corundum (alumina), magnesium on the aluminum site, net spin 1 μB at charge 0 and 0 μB at charge -1 / r2SCAN (remark: depends on the cell's size) / mass-weighted displacement ΔQ between the charge states (0/-1) 0.31 amu^½ Å / largest displacement of an atom between the charge states (0/-1) 0.02 Å
beta-Si3N4 (P63/m), P on Si's site next to P on Si's site, net spin 1 μB at charge -1 and 0 μB at charge -2 / r2SCAN (remark: it has rearranged away from the named sites; one charge is never the lowest (negative U)) / mass-weighted displacement ΔQ between the charge states (-1/-2) 2.12 amu^½ Å / largest displacement of an atom between the charge states (-1/-2) 0.26 Å
silicon, pair made of a germanium substitutional and a nitrogen substitutional, net spin 1 μB at charge 0 and 0 μB at charge -1 / r2SCAN / mass-weighted displacement ΔQ between the charge states (0/-1) 2.67 amu^½ Å / largest displacement of an atom between the charge states (0/-1) 0.26 Å
gallium phosphide, rhodium on the gallium site, net spin 2 μB at charge 0 and 3 μB at charge -1, in a metastable form at charge 0 / DD-r²SCAN / mass-weighted displacement ΔQ between the charge states (0/-1) 1.82 amu^½ Å / largest displacement of an atom between the charge states (0/-1) 0.11 Å
baddeleyite-type hafnium oxide, pair made of tungsten on the hafnium site and a hafnium-site vacancy, net spin 0 μB at charge 0 and 1 μB at charge -1 / DD-r²SCAN (remark: one charge is never the lowest (negative U)) / mass-weighted displacement ΔQ between the charge states (0/-1) 5.95 amu^½ Å / largest displacement of an atom between the charge states (0/-1) 1.10 Å
gallium arsenide, gallium on the arsenic site, net spin 0 μB at charge 0 and 1 μB at charge -1 / r2SCAN (remark: the spin is unsure) / mass-weighted displacement ΔQ between the charge states (0/-1) 1.82 amu^½ Å / largest displacement of an atom between the charge states (0/-1) 0.10 Å
terminal O atom attached to only one Si near the a-SiO2/monolayer MoS2 heterointerface, 0.5 Å into the amorphous SiO2 from interface 1 / HSE06+D3(BJ) (remark: one site in one model; includes a wider rearrangement of the stack; not converged with the cell's size; this method missed its lab check; includes rebonding) / mass-weighted displacement ΔQ between the charge states (+1/-1) 6.8 amu^½ Å
interstitial O near the interface in model 2 of a-SiO2 on a-InGaZnO4, 6.3 Å into the amorphous InGaZnO4 from interface 2, bonded to 1 Ga + 1 In + 1 Zn at charge +2, bonded to 1 Ga + 1 In + 1 Zn at charge -2 / HSE06 (remark: one site in one model; the glass itself may hold the carrier; this method missed its lab check; includes rebonding) / mass-weighted displacement ΔQ between the charge states (+2/+1) 19.3 amu^½ Å
In_As near the HfO2/InAs(001) interface with In termination of the InAs, 1.1 Å into the InAs from interface 2, the lower cation-terminated (001) face of InAs against HfO2, at a site bonded to 4 In / HSE06 (remark: one site in one model; one charge is only metastable; includes a wider rearrangement of the stack; not converged with the cell's size; this method missed its lab check; includes rebonding) / mass-weighted displacement ΔQ between the charge states (+4/+2) 21.4 amu^½ Å
ordered Hf0.5Zr0.5O2 (Pc, No. 7), aluminum on the zirconium site, net spin 2 μB at charge +1 and 1 μB at charge 0 / HSE06 (remark: the same atoms are lower as another defect) / mass-weighted displacement ΔQ between the charge states (+1/0) 3.16 amu^½ Å / largest displacement of an atom between the charge states (+1/0) 0.17 Å
wurtzite beryllium oxide, boron on the beryllium site, net spin 1 μB at charge -2 and 0 μB at charge -3, in a metastable form at charge -3 / r2SCAN (remark: it has rearranged away from the named sites; one charge is never the lowest (negative U)) / mass-weighted displacement ΔQ between the charge states (-2/-3) 2.24 amu^½ Å / largest displacement of an atom between the charge states (-2/-3) 0.28 Å
cubic Sc2O3 (Ia-3), N on O's site, net spin 1 μB at charge +4 and 2 μB at charge +3, in a metastable form at charge +4 / HISS (remark: may be a broken-symmetry spin state; one charge is never the lowest (negative U); an unsure charge correction) / mass-weighted displacement ΔQ between the charge states (+4/+3) 2.28 amu^½ Å / largest displacement of an atom between the charge states (+4/+3) 0.24 Å
zinc oxide, antimony on the zinc site, net spin 0 μB at charge +3 and 1 μB at charge +2, in a metastable form at charge +2 / HISS (remark: one charge is never the lowest (negative U)) / mass-weighted displacement ΔQ between the charge states (+3/+2) 1.76 amu^½ Å / largest displacement of an atom between the charge states (+3/+2) 0.20 Å
gallium nitride, pair made of calcium on the gallium site and phosphorus on the nitrogen site, net spin 0 μB at charge +3 and 1 μB at charge +2, in a metastable form at charge +3 / r2SCAN (remark: it has rearranged away from the named sites; one charge is never the lowest (negative U); the same atoms are lower as another defect; one charge would lose its carrier to a band) / mass-weighted displacement ΔQ between the charge states (+3/+2) 1.93 amu^½ Å / largest displacement of an atom between the charge states (+3/+2) 0.12 Å
monoclinic zirconia, iridium on the zirconium site, net spin 4 μB at charge +3 and 3 μB at charge +2 / HISS (remark: the spin is unsure) / mass-weighted displacement ΔQ between the charge states (+3/+2) 2.64 amu^½ Å / largest displacement of an atom between the charge states (+3/+2) 0.15 Å
vacant Ge site near the boundary between HfO2 and a Ge(001) substrate, 1.8 Å into the Ge from interface 1, the upper (001) face of Ge against HfO2, at a site bonded to 4 Ge / HSE06 (remark: one site in one model; one charge is only metastable; includes a wider rearrangement of the stack; not converged with the cell's size; this method missed its lab check; includes rebonding) / mass-weighted displacement ΔQ between the charge states (-2/-4) 29.5 amu^½ Å
alpha-quartz silica (P3_221, No. 154), pair made of zirconium on the silicon site and an oxygen-site vacancy, net spin 0 μB at charge +2 and 1 μB at charge +1, in a metastable form at charge +2 / DD-r²SCAN (remark: one charge is never the lowest (negative U)) / mass-weighted displacement ΔQ between the charge states (+2/+1) 9.21 amu^½ Å / largest displacement of an atom between the charge states (+2/+1) 1.18 Å
bixbyite In2O3 (Ia-3), Hg on In's site, on the In site with 6 O neighbours at a mean 2.19 Å, net spin 0 μB at charge +1 and 1 μB at charge 0 / r2SCAN / mass-weighted displacement ΔQ between the charge states (+1/0) 1.86 amu^½ Å / largest displacement of an atom between the charge states (+1/0) 0.16 Å
indium phosphide, silver on the indium site, net spin 2 μB at charge 0 and 1 μB at charge -1 / HSE06 / mass-weighted displacement ΔQ between the charge states (0/-1) 2.28 amu^½ Å / largest displacement of an atom between the charge states (0/-1) 0.07 Å
W on In's site near the interface of amorphous HfO2 on amorphous In3GaZn2O8, 0.7 Å into the amorphous In3GaZn2O8 from interface 2, at a site bonded to 6 O / HSE06 (remark: one site in one model; one charge is only metastable; the glass itself may hold the carrier; not converged with the cell's size; includes rebonding) / mass-weighted displacement ΔQ between the charge states (+2/+1) 23.0 amu^½ Å
tetragonal rutile tin dioxide, magnesium on the tin site, net spin 2 μB at charge 0 and 1 μB at charge -1 / r2SCAN (remark: the spin is unsure; depends on the cell's size) / mass-weighted displacement ΔQ between the charge states (0/-1) 0.72 amu^½ Å / largest displacement of an atom between the charge states (0/-1) 0.02 Å
cubic Y2O3 (Ia-3), Ni on Y's site, on the Y site with 6 O neighbours at a mean 2.28 Å, net spin 1 μB at charge 0 and 2 μB at charge -1 / r2SCAN / mass-weighted displacement ΔQ between the charge states (0/-1) 2.46 amu^½ Å / largest displacement of an atom between the charge states (0/-1) 0.23 Å
magnesium oxide, cobalt on the magnesium site, net spin 1 μB at charge +2 and 0 μB at charge +1 / DD-r²SCAN (remark: the spin is unsure; a lower electronic state was found) / mass-weighted displacement ΔQ between the charge states (+2/+1) 0.98 amu^½ Å / largest displacement of an atom between the charge states (+2/+1) 0.06 Å
boron nitride (F-43m, No. 216), interstitial hydrogen atom, net spin 1 μB at charge 0 and 0 μB at charge -1, in a metastable form at charge 0 / DD-r²SCAN / mass-weighted displacement ΔQ between the charge states (0/-1) 1.44 amu^½ Å / largest displacement of an atom between the charge states (0/-1) 0.40 Å
InGaZnO4 (P2/m), Hf on In's site next to W on In's site, with its cations ordered, on the In site with 6 O neighbours at a mean 2.19 Å and the In site with 6 O neighbours at a mean 2.19 Å, net spin 1 μB at charge +3 and 2 μB at charge +2, in a metastable form at charge +2 / HISS (remark: the pair isn't bound at some charges) / mass-weighted displacement ΔQ between the charge states (+3/+2) 2.10 amu^½ Å / largest displacement of an atom between the charge states (+3/+2) 0.14 Å
an O vacancy near the interface of ZrO2/SiO2 on Si(001), 2.8 Å into the amorphous ZrO2 from interface 3, the second interface of SiO2 with ZrO2, at a site bonded to 4 Zr / HSE06 (remark: one site in one model; one charge is only metastable; the glass itself may hold the carrier; the defect moves or rebonds away from this site; a lower structure may be missing; this method missed its lab check; includes rebonding) / mass-weighted displacement ΔQ between the charge states (+2/+1) 14.1 amu^½ Å
4H-silicon carbide, pair made of scandium on the silicon site and a carbon-site vacancy, on the hexagonal site of C and the quasi-cubic site of Si, net spin 0 μB at charge -1 and 1 μB at charge -2 / r2SCAN (remark: the spin is unsure) / mass-weighted displacement ΔQ between the charge states (-1/-2) 1.26 amu^½ Å / largest displacement of an atom between the charge states (-1/-2) 0.11 Å
substitutional N on an O site near the amorphous Al2O3/amorphous In3GaZn2O8 interface, 0.2 Å into the amorphous Al2O3 from interface 1, at a site bonded to 3 Al / HSE06 (remark: one site in one model; a metastable level; this method missed its lab check; includes rebonding) / mass-weighted displacement ΔQ between the charge states (+1/0) 10.8 amu^½ Å
vacancy on the P site near the interface of Al2O3 and In-terminated InP (001), 1.9 Å into the InP from interface 2, the lower cation-terminated (001) face of InP against Al2O3, at a site bonded to 4 In / HSE06 (remark: one site in one model; a metastable level; the defect moves or rebonds away from this site; includes a wider rearrangement of the stack; this method missed its lab check; includes rebonding) / mass-weighted displacement ΔQ between the charge states (+2/+1) 17.8 amu^½ Å
cubic BAs (F-43m), vacancy of As, net spin 1 μB at charge 0 and 0 μB at charge -1 / HSE06 (remark: the same atoms are lower as another defect; the spin is unsure; may be a broken-symmetry spin state) / mass-weighted displacement ΔQ between the charge states (0/-1) 0.83 amu^½ Å / largest displacement of an atom between the charge states (0/-1) 0.04 Å
Hf_Si near the HfO2/Si(001) interface, 1.3 Å into the Si from interface 2, the lower (001) face of Si against HfO2, at a site bonded to 4 Si / HSE06 (remark: one site in one model; includes a wider rearrangement of the stack; not converged with the cell's size; its depth differs with its charge; includes rebonding) / mass-weighted displacement ΔQ between the charge states (+2/0) 32.4 amu^½ Å
vacant O site near the interface of the Hf0.5Zr0.5O2/SiO2 stack on the (001) face of Si, 0.1 Å into the amorphous Hf0.5Zr0.5O2 from interface 2, the first interface of SiO2 with Hf0.5Zr0.5O2, at a site bonded to 1 Si + 2 Zr / HSE06 (remark: one site in one model; the defect moves or rebonds away from this site; includes a wider rearrangement of the stack; a lower state of another sort isn't counted; not converged with the cell's size; a lower structure may be missing; this method missed its lab check; includes rebonding) / mass-weighted displacement ΔQ between the charge states (+2/0) 28.5 amu^½ Å